HSE06 gives Cu2HgTiSSe3 (#8) (+4.5% shear, axes [001] and [010]) a calculated Eg (direct) of 1.253 eV.
HISS gives bcc sulfur hexafluoride (#229) (at 8 GPa) a calculated Eg (direct) of 11.11 eV.